DFT results

Within PBE+D3, Si₆CN₇ (space group Pm, #6) (intermediate pair) is found to have a net spin moment of the cell of 2 μB and a largest spin moment on one atom of 0.850 μB.
Within r2SCAN meta-GGA, a germanium substitutional on gallium in calcite-type gallium borate (space group R3̄c, #167) (1 out of 8) is found to have a net spin moment of the cell of 1 μB and a largest spin moment on one atom of 0.260 μB.
Within r2SCAN+D3(BJ)-ATM, a neutral As vacancy (next to 3 Al and 1 In) in InAlPAs (space group R3m) (32-atom cell) (remark: doubtful) is found to have a net spin moment of the cell of 0.926 μB.
Within rVV10, a neutral vacant molybdenum site in WMoSTe₃ (space group P3m1, #156) (24 atoms/cell) (remark: doubtful) is found to have a net spin moment of the cell of 0.375 μB and a largest spin moment on one atom of 0.056 μB.
A neutral vacant nitrogen site (site 1 of 2) in beta-silicon nitride (42 atoms/cell) was studied in PBEsol+D3(BJ), where its net spin moment of the cell equals 1 μB and its largest spin moment on one atom equals 0.208 μB.
A neutral vacant cesium site (site 2 of 2) in Cs₂Mg₂Br₃I₃ (space group P6̄m2, #187) (30 atoms/cell) was studied in LAK (remark: doubtful: the moment doesn't fit the electron count, so bands are partly filled on this k-mesh), where its net spin moment of the cell equals 0.750 μB and its largest spin moment on one atom equals 0.067 μB.
Within DFT (PBE), a neutral vacant carbon site in SnSi₃C₄ (space group P4̄3m, #215) (32 atoms/cell) (remark: doubtful: the moment doesn't fit the electron count, so bands are partly filled on this k-mesh) is found to have a net spin moment of the cell of 1.887 μB and a largest spin moment on one atom of 0.128 μB.
Within PBE+D3(BJ), a neutral vacant boron site in c-boron phosphide (54 atoms/cell) (remark: doubtful) is found to have a net spin moment of the cell of 0.000 μB and a largest spin moment on one atom of 0.000 μB.